Simulation summary

| formula | space group | system | method | remark | result |
|---|---|---|---|---|---|
| zinc on the aluminum site near the interface of a-Al₂O₃ on a-InGaZn₄O₇ | - | within a-Al₂O₃, 1.9 Å beyond interface 2, first shell of 5 O | HSE06 | one site in one model | total spin magnetic moment (q = +1) 0.00 Bohr magnetons; nearest-neighbor distance of the Zn atom, to O, charge state +1 1.895 Å; intrinsic atomic orbital (IAO) partial charge of Zn in charge state +1 1.54 e |
| the reaction SiH2Cl2* → SiHCl2* + H* on Si-terminated C54-TiSi2(111) precovered with 5.9 I per nm² | - | 1.36 nm² cell | optB88-vdW//rev-vdW-DF2 | the same calculation in rev-vdW-DF2 missed its lab check on clean surfaces' barriers; the layer has a lower arrangement that the search missed; the surface itself rearranges; counts from the reactant's rearranged layer; the top may be too high, as its layer is in a higher form than the reactant's | E_TS relative to the gas-phase reactant 0.69 eV |
| isolated Mg adatom on Cu(111) | - | - | PBEsol | the same calculation in r2SCAN+rVV10 missed its lab check on metal adatoms | adatom adsorption energy E_ads (gas-phase atom as zero, negative if bound) -1.951 eV |
| gas-phase protolysis MoCp2Cl2 + HCOOH → Mo(HCOO)Cp2Cl + HCl | - | - | transition-state theory with Eckart tunneling on PBE0-D3(BJ)//ωB97X-D3(BJ) | the same calculation in ωB97M-V missed its lab check on rates; spin-contaminated | log₁₀[k_∞(100 °C)/(cm³ molec⁻¹ s⁻¹)] -25.6; log₁₀[k_∞(200 °C)/(cm³ molec⁻¹ s⁻¹)] -23.3; log₁₀[k_∞(300 °C)/(cm³ molec⁻¹ s⁻¹)] -21.9; log₁₀[k_∞(400 °C)/(cm³ molec⁻¹ s⁻¹)] -20.9 |
| Er-substituted Pbca ZrO₂ (antipolar orthorhombic), Er/(all cations) = 6.25%, compensating O vacancy site fraction = 1.56% | - | coherent with the (111) plane of the polar phase at +2% biaxial strain, in its own most stable orientation, one SQS supercell (Zr₃₀Er₂O₆₃) | r2SCAN | not checked against measurements | relative energy (polar Pca2_1 film = 0) 0.8 meV per formula unit |
| wurtzite gallium(III) nitride | P6₃mc | Mn_Ga center, 1 × 10^20 defects per cm^3, each with charge +2 and 2 unpaired electrons, no phonon scattering by free carriers | r2SCAN + T-matrix and Boltzmann transport | this method missed its lab check on dopants that give free carriers; the defect's scattering is probably a little low; leaves out scattering by the defect's spin or reorientation; the change in the bonds probably reaches beyond the atoms calculated | mean phonon scattering rate at 1 THz due solely to defect-induced IFC changes 0.012 ns⁻¹; mean phonon scattering rate at 1.5 THz due solely to defect-induced IFC changes 0.073 ns⁻¹; mean phonon scattering rate at 2 THz due solely to defect-induced IFC changes 0.28 ns⁻¹; mean phonon scattering rate at 3 THz due solely to defect-induced IFC changes 2.1 ns⁻¹; mean phonon scattering rate at 4 THz due solely to defect-induced IFC changes 13 ns⁻¹; mean phonon scattering rate at 6 THz due solely to defect-induced IFC changes 50 ns⁻¹ |
| aqueous scission of the silicon–oxygen bond in Si(OSiH₃)(OH)₂-OH (a molecular model for SiO₂) by HF in the presence of H₃O⁺ | - | 3 additional explicit water molecules, 1 M preassociated etchant, associative pathway | LC-ωPBE-D3(BJ)/SMD//B3LYP-D4 | this method missed its lab check | Gibbs free energy of the reactant complex relative to the separated reactants at 25 °C 27.1 kJ mol⁻¹ |
| amorphous In-Ga mixed oxide with a molar In-to-Ga ratio of 2:1 | - | O atom (of a hydroxyl; neighbours In at 2.17 Å (which has 6 O), In at 2.29 Å (5 O), In at 2.38 Å (6 O); H at 0.985 Å; 0.98 Å from the defect) at interstitial H (charge -1; as a hydroxyl; nearest metals In at 2.4 Å, Ga at 2.4 Å, In at 2.6 Å, In at 2.6 Å and In at 3.1 Å) | LAK ΔSCF on r2SCAN geometries | a learned potential made the glass; metals trap two of the electrons, and in HSE06 such forms are almost never as stable as charge +1; includes a lasting rearrangement of the glass; without the cell's charged background, about 0.2 eV higher per unit of positive charge | O 1s core-level binding energy shift relative to the O average in the defect-free film 1.58 eV |
| pristine (010) facet of β-phase Ga₂O₃ | - | N atom (bonded to O of the surface) of reacted NF3 (split into NO (with O from the slab, with no bond to the surface) and 3 × F (on Ga)), areal coverage of 0.73 per square nanometer | r2SCAN ΔSCF on r2SCAN+rVV10 geometries | its lab check passed, but had no case like this; the surface is metastable, as it has a lower form; other products may be lower; less sure, as electrons probably drifted into a level that the hole pulls down; functionals disagree widely | BE(N 1s) relative to E_vac of the surface prior to adsorption (single-line experimental calibration) 409.47 eV |
| hydroxylated m-HfO₂(001) slab with 7.6 bridge-bonded OH per nm² of surface | - | F atom (bonded to Mo; F-Mo 1.84 Å; one of 2 alike) of intact adsorbed MoF6, areal coverage of 0.95 per square nanometer | r2SCAN+rVV10 | at best metastable, as a reacted form is lower | z coordinate relative to the highest non-hydrogen atom of the slab without adsorbate 2.6 Å |
| ditantalum nitride | P3̄m1 | substrate-free layer, 1.24 nm thick, parallel to the (101̄0) plane, atomic layers: 14, termination: Ta on both faces, as-cut spacing to next Ta layer: 0.89 Å, temperature: 300 K, transport direction: [0001] | r2SCAN | not checked against measurements; magnetic here, unlike the bulk, perhaps spuriously; functionals differ widely on its moments | ballistic electrical conductance per unit transverse length 10.0 G₀/nm; area-specific ballistic conductance G_bal/A 0.623 ×10¹⁵ S/m²; ratio of ballistic conductance per cross-sectional area to that of the bulk 0.674; relative conductivity σ/σ_bulk (constant-τ approximation, same τ for both) 0.363; relative contribution of the majority spin channel to the total ballistic conductance 48 % |
| HF-modified α-MoO₃(010) (10.8 molecules/nm² adsorbed on the bare surface) | - | surface area of 1.29 nm² per cell | r2SCAN+rVV10 | a rebuilt layer, which a real surface needn't reach; the slab may be too thin | initial mean Bader charge on lifted surface O with 3 bonds to added H -0.83 e; mean Bader charge after the modification, lifted surface O bonded to 3 H of the added atoms -1.25 e |